KInBr3 (space group P-3) was studied in r2SCAN+rVV10, where its conduction-band effective mass parallel to the ab plane equals 1.3 m₀ and its me* along c equals 0.56 m₀. CsHoZnTe3 (space group Cmcm) was studied in r2SCAN+rVV10, where its electron mass parallel to the a-axis equals 0.21 m₀, its me* along c equals 1.1 m₀ and its electron effective mass along the b axis equals 6.0 m₀. YSi3N5 (space group P212121) was studied in r2SCAN, where its me* along c equals 2.6 m₀, its electron mass parallel to the a-axis equals 2.7 m₀ and its electron effective mass along the b axis equals 4.3 m₀. Within r2SCAN, K2BaOsO4 (space group I-4m2) is found to have a conduction-band effective mass parallel to the ab plane of 1.1 m₀ and a me* along c of 2.1 m₀. Within r2SCAN+rVV10, Ag2CdSiTe3Se (space group Cm) is found to have an effective electron mass at 2° to the a* axis of 0.11 m₀, an electron effective mass along the b axis of 0.11 m₀ and an electron effective mass in a direction tilted 2 degrees from the c axis of 0.14 m₀. Within r2SCAN, Cs2Ti6O13 (space group C2/m) is found to have an electron effective mass along the b axis of 2.0 m₀, an electron effective mass in a direction tilted 7 degrees from the c axis of 7.8 m₀ and an effective electron mass at 7° to the a* axis of 11 m₀. Within r2SCAN+rVV10, CsLiLa2Se4 (space group Cmcm) is found to have an electron mass parallel to the a-axis of 0.39 m₀, an electron effective mass along the b axis of 0.91 m₀ and a me* along c of 1.9 m₀. AlNbBr8 (space group Cmcm) was studied in r2SCAN+rVV10, where its me* along c equals 3.8 m₀, its electron mass parallel to the a-axis equals 5.3 m₀ and its electron effective mass along the b axis equals 8.3 m₀. CaLaBiTe (space group R3m) was studied in r2SCAN+rVV10, where its conduction-band effective mass parallel to the ab plane equals 0.32 m₀ and its me* along c equals 0.30 m₀. Bi2Se2S (space group R-3m) was studied in r2SCAN+rVV10, where its conduction-band effective mass parallel to the ab plane equals 0.14 m₀ and its me* along c equals 0.50 m₀. Within r2SCAN+rVV10, BaLaGaSe4 (space group P21/m) is found to have an effective mass mn* for electrons 6° away from [10−1] of 0.52 m₀, an electron effective mass along the b axis of 0.59 m₀ and an effective mass mn* for electrons 8° away from [101] of 0.76 m₀. Within r2SCAN+rVV10, C13H9N5O5Zn (space group C2/c) is found to have an electron effective mass in a direction tilted 2 degrees from the c axis of 3.1 m₀ and an electron effective mass along the b axis of 28 m₀.